DFT results

crystal; symmetry; method; remark; result; expt.
tetragonal ordered MnSe0.25Te0.75; P4mm; MACE-MPA-0 (machine-learned potential); doubtful: it includes the strain energy of another functional's geometry; formation energy -0.2 eV per atom; -
orthorhombic B4W; Immm; PBEsol; -; "lattice constant a 2.957 Å; lattice constant b 4.952 Å; lattice constant c 5.773 Å; density 8.921 g/cm³; mean distance to the nearest neighbour 1.872 Å; shortest distance from B to its first shell of neighbours 1.788 Å"; B4W (P63/mmc): density 10.158 g/cm³